Calculations on Y₃PSb₂(100) (I4/mmm) (10.5 Å film) with WC yield a work function φ of 3.67 eV.
Calculations on MgBa₂AsSb(100) (Cmc2₁) (4.7 Å film) with HISS+SOC yield an electron affinity of 1.33 eV.
Calculations on a neutral Te_{Pb} center in PbCdSn₂Te₄ (lead cadmium tin telluride) (P2/m) (32-atom cell) with HSE06 hybrid DFT yield a theoretical energy gap between occupied and unoccupied states of 0.000 eV.
Measurements on SnPSe3 (P21/c) find a band gap of 1.73 eV (single crystal). With r2SCAN meta-GGA, we obtain for SnPSe₃ (P2₁/c) a theoretical widest gap in the density of states around EF of 1.898 eV and a theoretical energy gap between occupied and unoccupied states of 1.898 eV.
With r2SCAN meta-GGA, we obtain for Zn₄SiGe₃O₁₂ (P1̄) an orientationally averaged effective hole mass (harmonic average) of 2.749 m₀ and a mixing enthalpy with respect to Pnma ZnGeO₃ and Pnma ZnSiO₃ of 5.358 meV per atom.
With HSEsol, we obtain for a neutral V_{Sc} center (site 2 of 2) in Sc₂Ru₄GaAl intermetallic (P4/mmm) (32-atom cell) a near-Fermi-level density of states (DOS, window half-width ≈ 0.4 eV) of 0.440 states/eV per atom.
With MACE-MPA-0 (machine-learned potential), we obtain for CrRh8 (I4/mmm) a bulk modulus B0 of 279 GPa.
Calculations on Sr₂Ag intermetallic (Pnma) with PET-OMAD-S (machine-learned potential) yield a bulk modulus B0 of 19 GPa.
With r2SCAN meta-GGA, we obtain for MgCdHf₂Pt₃ intermetallic (Pm) a near-Fermi-level density of states (DOS, window half-width ≈ 0.4 eV) of 0.365 states/eV per atom and a mixing enthalpy with respect to R3m Mg₂Hf₂Pt₃ and R3m Cd₂Hf₂Pt₃ of -2.896 meV per atom.
Calculations on an isolated sheet of CuGeO₃ (copper germanate) (C2/m) (1 layer) with rVV10 (remark: not the ground state) yield an electron affinity of 6.23 eV.
With r²SCAN+SOC, we obtain for TlHf₂C MAX phase (remark: doubtful) a near-Fermi-level density of states (DOS, window half-width ≈ 0.4 eV) of 0.255 states/eV per atom.
Calculations on WV2IrO8 (Imm2) with HSE06 hybrid DFT (remark: doubtful: it includes the strain energy of another functional's geometry) yield an enthalpy of formation of -2.04 eV per atom.